First-principles data

GGA-PBEsol run on ordered Ge0.25Si0.75 in P3m1, #156, P_{Si} (site 6 of 9), 11.1% P doping (remark: doubtful) finished: net spin moment of the cell = 0.161 μB, largest spin moment on one atom = 0.025 μB
HSE run on SnSiO4 in Cmmm, neutral Si vacancy, 24-atom cell finished: theoretical widest gap near the Fermi level = 2.887 eV, theoretical gap between filled and empty levels = 0.000 eV, net spin moment of the cell = 3.999 μB, largest spin moment on one atom = 0.550 μB
GGA-PBEsol run on SmCd in Pm-3m, (110) surface, 5.5 Å film finished: work function = 2.83 eV
GGA-PBEsol run on NbTa2Te6(010) slab in C2/m, #12, slab thickness = 3.6 Å finished: mean distance to the nearest neighbour = 2.663 Å, distance between the film's outermost nuclei = 2.800 Å, shortest distance between two atoms = 2.660 Å